First-principles data

With PBEsol, we obtain for LaGa₃Al in I4mm (remark: without LO-TO splitting) a highest zone-center phonon frequency of 331 cm⁻¹.
With optPBE-vdW, we obtain for substitutional As on the O site (site 2 of 2) in Ag₃Cd₂BiO₆ in C2/m (site fraction 1/18) (remark: doubtful: the average over energy may be far from the value at the Fermi level itself, and can even change the other way) a density of states within about 0.4 eV of the Fermi level of 0.174 states/eV per atom.
Calculations on In₂Ga₃As₃Sb₂ (100) in Imm2 (8.5 Å thin film) with PET-OMat-S+D3(BJ) (machine-learned potential) yield a surface energy of 0.6 J/m².
With HISS, we obtain for a neutral In interstitial in Y₃Rh₄In₇ in P-1 (28-site supercell) a density of states within about 0.4 eV of the Fermi level of 0.372 states/eV per atom.
Calculations on Ga4Al2As3P3 in C2 with GFN1-xTB (tight binding) yield a shear modulus (Hill average) of 33.21 GPa, a Young's modulus (Hill average) of 83.91 GPa, a highest zone-centre vibration of the computed cell of 385.3 cm⁻¹, an energy of mixing from Ga2AlP3 and Ga2AlAs3 in the I-4m2 structure of -24.89 meV/atom, a Poisson's ratio (Hill average) of 0.264 and a Vickers hardness (empirical estimate) of 5.014 GPa.
Calculations on BaAl₂Sn₂ in P4/nmm with HSE06 (remark: doubtful: it includes the strain energy of another functional's geometry) yield a formation energy of -0.3 eV per atom.
Calculations on BaSrTiMnSe₆ in P3m1 with PET-OMat-S (machine-learned potential) yield a highest zone-centre vibration of the computed cell of 279.4 cm⁻¹.
With MS-B86bl, we obtain for substitutional Nb on the Mo site (site 1 of 3) in Ta₂Mo₃C₂N₃ in P3m1 (site fraction 1/12) a density of states within about 0.4 eV of the Fermi level of 0.199 states/eV per atom.
Calculations on a neutral In vacancy in SrInGeH in P3m1 (36-atom cell, from the pure elements) with r2SCAN+D3(BJ)-ATM (remark: doubtful: it includes the strain energy of another functional's geometry) yield a formation energy of 2.6 eV.
In experiments on CdSnP2 (I-42d), the band gap is 1.17 eV (chalcopyrite, 298 K, direct). With HISS, we obtain for chalcopyrite cadmium tin diphosphide in I-42d a calculated widest gap near the Fermi level of 1.663 eV and a calculated gap between filled and empty levels of 1.663 eV.
Calculations on a neutral vacancy on the Co sublattice in Hf₂CoCu₃Al₂ in P3m1 (32-site supercell) with HSE06 yield a density of states within about 0.4 eV of the Fermi level of 0.369 states/eV per atom.
Calculations on LaAgZn₂ (100) in Pnma (10.5 Å thin film) with PBEsol yield a calculated band gap of 0.0 eV.
Calculations on Cl substituting for O (6-fold site) in Ca4O3F2 in C2/m (1 in 9) with r²SCAN (remark: doubtful: two programs disagree under PBEsol) yield a substitution energy of 3.5 eV.
With PET-OMat-S+D3(BJ) (machine-learned potential), we obtain for VP₂S₆ in R3 a shear modulus (Hill average) of 19.52 GPa, a Young's modulus (Hill average) of 44.92 GPa, an elastic constant C11 of 76.82 GPa, an elastic constant C12 of 17.33 GPa, an elastic constant C13 of 0.91 GPa and an elastic constant C33 of 28.84 GPa.
Calculations on Cd substituting for In in InGaSb2 in P3m1 (1 in 9) with r²SCAN yield a lattice constant a of 4.461 Å, a lattice constant c of 7.401 Å, a mean distance from the doped site to its 4 nearest neighbours of 2.776 Å and a change in volume per atom of -0.602 %.
Calculations on a neutral vacancy on the Hf sublattice (next to 4 Fe and 4 Mn) in Hf₄MnFe₃ in P4/mmm (32-site supercell) with MVS yield a density of states within about 0.4 eV of the Fermi level of 0.968 states/eV per atom, a spin polarisation near the Fermi level of -39.96 %, a net spin moment of the cell of 21.13 μB and a largest spin moment on one atom of 3.064 μB.